Compound & Symmetry & Case & expt. & Functional & Result \\
\hline
Se & R-3m & - & Se (hexagonal, P3121): density 4.8 g/cm³ (300 K) & r2SCAN+D3(BJ) & D$_{calc}$ 5.093 g/cm3; avg. NN distance r$_{NN}$ 2.158 Å; unit-cell edge length c 15.26 Å; first-shell ⟨d⟩ at the Se site 2.158 Å \\
Mg3Hg3Se2Te4 & P3m1 & - & - & DFT (PBEsol) & D$_{calc}$ 5.884 g/cm3; avg. NN distance r$_{NN}$ 2.707 Å; unit-cell parameter a 4.486 Å; unit-cell edge length c 21.75 Å; mean distance d$_{avg}$ of the 4 nearest atoms from the Hg site 2.784 Å \\
tetragonal Co$_{2}$PtPd & P4/mmm, No. 123 & AFM, alternating (100) planes & - & DFT (PBEsol) & D$_{calc}$ 13.66 g/cm3; avg. NN distance r$_{NN}$ 2.599 Å \\
CoAl2Sn2 & C2/m & - & - & r2SCAN meta-GGA & D$_{calc}$ 6.149 g/cm3; avg. NN distance r$_{NN}$ 2.520 Å; unit-cell parameter a 9.095 Å; unit-cell parameter b 3.964 Å; unit-cell edge length c 10.51 Å; conventional unit cell angle β 92.56 ° \\
rhombohedral Ag$_{6}$SeO$_{6}$ & R-3, No. 148 & - & - & r2SCAN meta-GGA & D$_{calc}$ 7.665 g/cm3; avg. NN distance r$_{NN}$ 1.994 Å; unit-cell parameter a 9.756 Å; unit-cell edge length c 6.483 Å; mean distance d$_{avg}$ of the 6 nearest atoms from the Se site 1.839 Å \\
monoclinic Zr$_{3}$Ti$_{2}$VNi$_{2}$ & C2, No. 5 & - & - & r2SCAN meta-GGA & D$_{calc}$ 6.669 g/cm3; avg. NN distance r$_{NN}$ 2.591 Å; unit-cell parameter a 7.302 Å; unit-cell parameter b 7.270 Å; unit-cell edge length c 5.046 Å; conventional unit cell angle β 91.69 ° \\
hexagonal V$_{3}$CdN$_{2}$ & P6$_{3}$/mmc, No. 194 & - & - & r2SCAN meta-GGA & D$_{calc}$ 7.123 g/cm3; avg. NN distance r$_{NN}$ 2.147 Å; unit-cell parameter a 2.901 Å; unit-cell edge length c 18.77 Å; mean distance d$_{avg}$ of the 12 nearest atoms from the Cd site 2.922 Å \\
tetragonal V$_{5}$Ru$_{4}$Ir & P4/mmm, No. 123 & - & - & r2SCAN meta-GGA & D$_{calc}$ 10.44 g/cm3; avg. NN distance r$_{NN}$ 2.577 Å; unit-cell parameter a 2.897 Å; unit-cell edge length c 16.14 Å; mean distance d$_{avg}$ of the 14 nearest atoms from the Ir site 2.852 Å \\
cubic MgErIr$_{4}$ & F-43m, No. 216 & - & - & DFT (PBEsol) & D$_{calc}$ 15.85 g/cm3; avg. NN distance r$_{NN}$ 2.758 Å; unit-cell parameter a 7.384 Å; mean distance d$_{avg}$ of the 16 nearest atoms from the Er site 3.096 Å \\
trigonal CdBi$_{2}$O$_{6}$ & P-31m, No. 162 & - & - & r2SCAN meta-GGA & D$_{calc}$ 8.133 g/cm3; avg. NN distance r$_{NN}$ 2.145 Å; unit-cell parameter a 5.556 Å; unit-cell edge length c 4.783 Å; mean distance d$_{avg}$ of the 6 nearest atoms from the Cd site 2.346 Å \\
Pd5Zn & P4/mmm & - & - & r2SCAN meta-GGA & D$_{calc}$ 11.27 g/cm3; avg. NN distance r$_{NN}$ 2.683 Å; unit-cell parameter a 2.809 Å; unit-cell edge length c 11.15 Å; mean distance d$_{avg}$ of the 12 nearest atoms from the Zn site 2.672 Å \\
orthorhombic FeRu$_{3}$ & Pmm2, No. 25 & - & - & r2SCAN meta-GGA & D$_{calc}$ 11.69 g/cm3; avg. NN distance r$_{NN}$ 2.578 Å; unit-cell parameter a 2.668 Å; unit-cell parameter b 4.165 Å; unit-cell edge length c 4.592 Å; mean distance d$_{avg}$ of the 12 nearest atoms from the Fe site 2.615 Å \\
cubic Y$_{6}$Ga$_{2}$O & Fm-3m, No. 225 & - & - & r2SCAN meta-GGA & D$_{calc}$ 5.354 g/cm3; avg. NN distance r$_{NN}$ 2.573 Å; unit-cell parameter a 9.490 Å; mean distance d$_{avg}$ of the 12 nearest atoms from the Ga site 3.355 Å \\
cubic MgTaRuCu & F-43m, No. 216 & - & - & r2SCAN meta-GGA & D$_{calc}$ 10.24 g/cm3; avg. NN distance r$_{NN}$ 2.691 Å; unit-cell parameter a 6.214 Å; mean distance d$_{avg}$ of the 8 nearest atoms from the Cu site 2.691 Å \\
triclinic ordered RuPSe$_{0.5}$S$_{0.5}$ & P-1, No. 2 & ordering with P-1 symmetry, 64% of pairs unlike & - & HSE06 hybrid DFT & D$_{calc}$ 6.777 g/cm3; avg. NN distance r$_{NN}$ 2.295 Å; unit-cell parameter a 5.779 Å; unit-cell parameter b 5.862 Å; unit-cell edge length c 11.66 Å \\
trigonal CsInSnF$_{6}$ & P312, No. 149 & - & - & HSE06 hybrid DFT & D$_{calc}$ 3.706 g/cm3; avg. NN distance r$_{NN}$ 2.189 Å; unit-cell parameter a 6.568 Å; unit-cell edge length c 5.761 Å; mean distance d$_{avg}$ of the 6 nearest atoms from the In site 2.731 Å \\